Calculated properties

Al3In2GaN6 (P1) / MACE-MPA-0 (machine-learned potential) / bulk modulus 166 GPa
zinc-blende titanium carbide (F-43m), (110) surface, 6.7 Å thick film / PBE / electron affinity 3.40 eV
GaMgRuZr (F-43m), Ti replacing Zr (TiZr), 1/8 substitution / PBEsol / density of states within about 0.4 eV of the Fermi level 0.581 states/eV per atom
IrPdSi₂ (Pmn2₁), (100) surface, 8.7 Å thick film / r²SCAN+rVV10 / work function 4.90 eV
ordered Ba₀.₅Sr₀.₅Zr₀.₅Ti₀.₅O₃ (Pmmm) / SevenNet-0 (machine-learned potential) / volume 13.9 Å³ per atom
ordered In₀.₆Ga₀.₄As (I-4m2), (100) surface, 8.5 Å thick film / LDA / electron affinity 4.22 eV
Mn₂SnW (Fm-3m), (110) surface, 6.5 Å thick film / r2SCAN (remark: doubtful) / computed band gap 0.00 eV
ordered HfMo₀.₅W₀.₅O₅ (Cm), Nb replacing Hf (NbHf) (site 2 of 2), 1/4 substitution / r2SCAN (remark: doubtful) / lattice constant a 7.649 Å
Ge₂Si₄Ta₃ (C2), (001) surface, 6.7 Å thick film / PBE / work function 4.21 eV
hexagonal close-packed nickel, (0001) surface, 14.1 Å thick film / r2SCAN / work function 5.04 eV; vs experiment: Ni (Fm-3m): work function 4.91 eV
ordered LiTa₀.₅Nb₀.₅O₃ (R3) / PBEsol / elastic constant C44 74.44 GPa / Poisson's ratio (Hill average) 0.238 / longitudinal speed of sound in a polycrystal 6.069 km/s / transverse speed of sound in a polycrystal 3.559 km/s / elastic Debye temperature 536.4 K
SrHBr (strontium hydride bromide) (P4/nmm) / PBE / mean electronic relative permittivity 3.865 / long-wavelength refractive index (mean over directions) 1.966 / birefringence (extraordinary less ordinary index) 0.003
ordered SnSTe₀.₇₅Se₀.₂₅ (P3m1) / r²SCAN+D3(BJ) / computed band gap 0.00 eV
N₂ScY (C2/m), C replacing N (CN) (next to 3 Sc and 3 Y), doped with 8.33% carbon / PBEsol / computed gap between filled and empty levels 0.000 eV
B2 BeCo / PBE / lattice constant a 2.600 Å / density 6.420 g/cm³ / mean distance to the nearest neighbour 2.252 Å / shortest distance between two atoms 2.252 Å; vs experiment: a = 2.61 Å (CsCl type, 298 K), density 6.307 g/cm³ (X-ray density)
Zn2ZrTiO6 (C2/m) / PW91 (remark: doubtful) / hole mass (harmonic mean over directions) 2.024 m_e
C₂SiTa (R3m), (11-20) surface, 8.0 Å thick film / r2SCAN (remark: doubtful: it includes the strain energy of another functional's geometry) / surface energy 1.98 J/m²
HfO₄Sn (P2₁/m), neutral O monovacancy (VO) (next to 1 Hf and 3 Sn), 24-atom simulation cell / LDA / mean outward shift of the defect site's first shell of neighbours 0.066 Å / largest shift of a host atom 0.479 Å
O₆Se₂Si (P2₁/c), (010) surface, 6.5 Å thick film / rSCAN / computed band gap 2.88 eV
Li₂Sr (Fd-3m), La replacing Sr (LaSr), 1/16 substitution / r2SCAN (remark: doubtful: it includes the strain energy of another functional's geometry) / substitution energy 0.53 eV
ZrTiP2Cl2 (Pm) / rVV10 / electron effective mass 1.55 electron masses
HfSn2Se6 (C2/m), sheet, 1 layer / PBE+D3(BJ) / formation energy -0.56 eV per atom
O₄TaW (Pmmm) / r2SCAN / volume 11.4 Å³ per atom
Nb6PbSn (Pm-3), Mg substituting for Sn, 1 in 4 / PBE / lattice constant a 5.337 Å / mean distance from the doped site to its 12 nearest neighbours 2.975 Å / change in volume per atom -0.233 %